| Crystal | Symmetry | Case | Theory | Remark | Result |
|---|---|---|---|---|---|
| PdRh$_{2}$(1 0 0) surface | I4/mmm | 5.4 Å thin film | BLYP | doubtful: it includes the strain energy of another functional's geometry | specific surface energy 1.45 J/m^2 |
| LaN$_{2}$ | C2/c | - | MACE-MPA-0 (machine-learned potential) | - | E$_{f}$ -0.94 eV per atom |
| NSc$_{3}$Zn(1 1 0) surface | Cmcm | 9.4 Å thin film | HISS | doubtful: it includes the strain energy of another functional's geometry | specific surface energy 1.46 J/m^2 |
| Au | Im-3m | Cr substituting for Au, 3.12% Cr | PBEsol | - | lattice parameter a 3.241 Å; ⟨d⟩ from the doped site to its 8 NNs 2.779 Å; atomic volume change ΔΩ/Ω$_{0}$ -0.326 % |
| AsAuN$_{2}$V$_{4}$(11$\bar{2}$0) surface | P$\bar{6}$m2 | 4.5 Å thin film | PBEsol+DMFT | - | max. long-lived d moment (PM state) 0.451 Bohr magnetons; maximum instantaneous local moment of a d shell 1.869 Bohr magnetons; quasi-particle mass in units of the bare band mass 1.402 |
| Si$_{2}$Te$_{3}$ | - | neutral Va$_\text{Si}$ (4-fold site) in a sheet, 30 atoms per supercell | PBEsol | - | DOS near E$_{F}$ (about ±0.4 eV) 0.349 states/eV per atom |
| ordered Hf$_{0.75}$Zr$_{0.25}$O$_{2}$ | Pm | N$_\text{O}$ (site 2 of 8), 1 in every 16 substituted | DD-RSH-CAM | doubtful | calculated widest gap in the density of states around E$_{F}$ 3.486 eV |
| Ru$_{2}$Si(0 0 1) surface | C2/m | 16.2 Å thin film | r2SCAN | - | vacuum work function 4.59 eV |
| Mg$_{2}$O$_{4}$Ti | P4$_{1}$22 | As$_\text{Mg}$ (6-fold site), 1 in every 8 substituted | r2SCAN+D3(BJ) | - | calculated HOMO-LUMO gap 0.411 eV |
| MoS$_{6}$Te$_{2}$W$_{2}$Zr | Imm2 | - | SCAN+rVV10 | - | DOS near E$_{F}$ (about ±0.4 eV) 0.398 states/eV per atom |
| Ag3Al7 | C2/m | - | PET-OMAD-S (machine-learned potential) | - | E$_{f}$ -0.03 eV per atom |
| Co$_{3}$Ni$_{2}$Pt$_{3}$(1 0 0) surface | Immm | 9.1 Å thin film | LDA | doubtful: it includes the strain energy of another functional's geometry | specific surface energy 3.08 J/m^2 |
| Ag$_{3}$Al | P4/mmm | neutral Va$_\text{Ag}$ (site 3 of 4), 32-atom supercell, Al-rich conditions | PBEsol | - | formation energy 0.70 eV |
| Ba$_{4}$F$_{4}$IrRh$_{3}$Sb$_{4}$ | I$\bar{4}$2m | - | LDA | - | calculated E$_{g}$ 0.00 eV |
| As$_{2}$AuLaZn | P3m1 | neutral As$_\text{Zn}$, 45-site supercell, all Δμ = 0 relative to the elemental phases | PET-MAD-S 1.6 (machine-learned potential) | - | formation energy 1.79 eV |
| B$_{2}$Mn | P6/mmm | Ga$_\text{Mn}$, 1 in every 8 substituted | r2SCAN | not the ground state; doubtful: it relaxed to a cell whose proportions differ from the given one's by over 8% | DOS near E$_{F}$ (about ±0.4 eV) 0.373 states/eV per atom; spin polarization near the Fermi level 51.13 %; total spin magnetic moment of the cell 22.25 Bohr magnetons; max. atomic spin moment m$_{s}$ 3.279 Bohr magnetons |
| BaBi$_{3}$Ti | P6$_{3}$/mmc | - | PBEsol | without LO-TO splitting | ω$_{max}$(Γ) 232 cm-1 |
| CuMoO4-III | P-1 | (001) surface, 11.6 Å film | PBEsol | not the ground state | vacuum work function 6.43 eV |
| AuFeO$_{6}$Sr$_{2}$(11$\bar{2}$0) surface | R$\bar{3}$ | 5.6 Å thin film | r2SCAN | not the ground state | ionization potential 5.37 eV |
| AlCr$_{2}$Mn$_{3}$(1 1 0) surface | P4/mmm | 5.9 Å thin film | MACE-MPA-0 (machine-learned potential) | - | specific surface energy 2.33 J/m^2 |
| Ag$_{4}$Au$_{5}$Zn$_{4}$(1 1 0) surface | I4/m | 14.2 Å thin film | r2SCAN | - | mean nearest-neighbour (NN) spacing 2.661 Å; height difference between the highest and lowest nuclei in the film 13.62 Å; minimum atomic pair distance r$_{min}$ 2.606 Å |
| Cd$_{2}$HgSe$_{2}$Te(1 0 0) surface | Imm2 | 11.0 Å thin film | HSE12+SOC | - | calculated E$_{g}$ 1.63 eV |
| Co$_{7}$Ge$_{6}$Hf$_{4}$ | Im$\bar{3}$m | Sc$_\text{Hf}$, 1 in every 8 substituted | PBEsol | - | DOS near E$_{F}$ (about ±0.4 eV) 0.470 states/eV per atom |
| As$_{2}$Ga$_{4}$In$_{3}$Sb$_{5}$ | P1 | - | WC | - | calculated HOMO-LUMO gap 0.000 eV |
| ordered CdS$_{0.8}$Se$_{0.2}$ | Cm | neutral Se$_\text{S}$ (site 2 of 4), 30 atoms per supercell | r2SCAN | - | calculated widest gap in the density of states around E$_{F}$ 1.199 eV; calculated HOMO-LUMO gap 1.199 eV |
| Ru2CoNi3Al6 | P3m1 | - | r2SCAN+rVV10 | - | DOS near E$_{F}$ (about ±0.4 eV) 0.461 states/eV per atom |
| ordered Si$_{0.5}$Ge$_{0.5}$ | Cmc2$_{1}$ | Sb$_\text{Ge}$ (next to 3 Ge and 1 Si), 1 in every 18 substituted | r2SCAN | - | lattice parameter a 3.959 Å; b lattice parameter 10.98 Å; cell length c 12.84 Å; ⟨d⟩ from the doped site to its 4 NNs 2.631 Å; atomic volume change ΔΩ/Ω$_{0}$ 1.285 % |
| ordered In$_{0.5}$Ga$_{0.5}$Sb | C222 | Si$_\text{In}$, 1 in every 8 substituted | OFR2 | - | DOS near E$_{F}$ (about ±0.4 eV) 0.421 states/eV per atom |
| MgPt$_{7}$ | Fm$\bar{3}$m | Ag$_\text{Pt}$ (next to 12 Pt), 1 in every 28 substituted | optB88-vdW | - | DOS near E$_{F}$ (about ±0.4 eV) 1.005 states/eV per atom |
| Al$_{2}$CdO$_{6}$Sn | R3 | neutral Va$_\text{Al}$ (site 1 of 2), 40-site supercell, all Δμ = 0 relative to the elemental phases | TPSS | doubtful: it includes the strain energy of another functional's geometry | formation energy 11.88 eV |
| Te$_{4}$Tl$_{4}$Zr(1 1 0) surface | C2/m | 16.2 Å thin film | LDA | - | calculated E$_{g}$ 0.70 eV |
| S$_{3}$SeSnTa | P3m1 | neutral Va$_\text{S}$ (site 1 of 3), 24 atoms per supercell | r2SCAN+D3(BJ) | - | mean outward displacement of first-shell atoms from the defect site 0.407 Å; maximum atomic displacement in the host lattice 0.439 Å |